First-principles data

Crystal; Case; Method; Remark; Ga 2p3/2 binding energy (referenced to the vacuum level of the adsorbate-free surface, calibrated to one measured line) [eV]
bare GaN(101̄0) surface; "surface Ga atom (bonded to 3 N, and to Cl of the adsorbate; 0.1 Å below the adsorbate-free surface's top heavy atom) beside intact adsorbed SiMe3Cl, coverage 1.01 × 10¹⁴ cm⁻²"; r2SCAN ΔSCF on r2SCAN+rVV10 geometries; "its lab check passed, but had no case like this; its calibration, in a metal, may not carry over; at best metastable, as a reacted form is lower"; 1122.14
bare β-Ga2O3(010); "surface Ga atom (bonded to 3 O, and to N of the adsorbate; 0.1 Å below the adsorbate-free surface's top heavy atom) beside the adsorbed product of the step NH3 → NH2* + H* (NH3 dissociates at a bond to H), coverage 0.73 per nm²"; r2SCAN ΔSCF on r2SCAN+rVV10 geometries; "its lab check passed, but had no case like this; the surface is metastable, as it has a lower form; its calibration, in a metal, may not carry over; the product may have lower forms"; 1123.84